Ti$_2$NbZn$_3$ (110) (space group #123), thickness t = 6.0 Å
functional: PBEsol
average DOS within approximately ±0.2 eV of the Fermi level: 1.305 states/eV per atom